Computed values

Compound & Symmetry & Method & Volume-specific absorption cross-section σ_abs/V of a small sphere in H₂O (400–700 nm) [μm²/μm³] & Volume-specific absorption cross-section σ_abs/V of a small sphere in H₂O (700–1350 nm) [μm²/μm³] \\
\hline
Zr2PdGe2 & C2/m & r2SCAN & 14 & 5.0 \\
Pt5Sn & R32 & r2SCAN & 17 & 3.8 \\
Ce5Fe2B6 & R-3m & r2SCAN & 12 & 4.6 \\
Zr3TlS & Cmcm & r2SCAN & 15 & 5.2 \\
Ni12Sn3Te & P4/mmm & r2SCAN & 21 & 3.0 \\
La2ScPt3Ga4 & P-4m2 & r2SCAN & 21 & 6.2 \\
V2Ni3B2 & Cmmm & r2SCAN & 12 & 4.0 \\
Hf4GaC2Sb & P-6m2 & r2SCAN & 19 & 5.2 \\
KCu4Sb2 & R-3m & r2SCAN & 15 & 9.1 \\
Fe7Ir & I4/mmm & r2SCAN & 14 & 4.7 \\
Ta8Nb2Au & C2/m & r2SCAN & 15 & 3.7 \\
V2In & I4/mmm & r2SCAN & 8.9 & 2.5 \\